Sr2Pb6La4V5S22 [P-1, no. 2], orbitals: La Pb S Sr V
functional: r²SCAN+rVV10
calculated band gap Eg of an isolated single layer: 0.43 eV

Mo2CCl2 [P-3m1]
functional: r²SCAN+rVV10
calculated band gap Eg of an isolated single layer: 0.61 eV